compound & space group & theory & R at λ = 450 nm [%] & R at λ = 550 nm [%] & R at λ = 633 nm [%] & R at λ = 650 nm [%] \\
\hline
HfTiGe4 & Amm2 & DFT (r2SCAN) & 55 & 55 & 56 & 56 \\
MgPtSn2 & Cmcm & DFT (r2SCAN) & 62 & 60 & 61 & 61 \\